Simulation summary

[PBEsol+U] orthorhombic Ti2N2O [Cmc2_1], (0 1 0) slab, 9.1 Å thick film (remark: doubtful: it includes the strain energy of another functional's geometry): specific surface energy = 1.49 J m⁻²
[DFT (PBE)] 2H-WTe2, free-standing 2D crystal, 2-layer: E_vac − E_CBM = 3.52 eV
[DFT (PBEsol)] ringwoodite (Mg2SiO4): bulk modulus B0 = 184 GPa; vs observed: bulk modulus = 166 GPa (ringwoodite, adiabatic, hydrous with 2.30 wt% H2O, Brillouin)
[GLLB-SC] Ge2Si [C2/m], (100) surface, 18.0 Å film, hydrogen-capped: calculated bandgap = 1.20 eV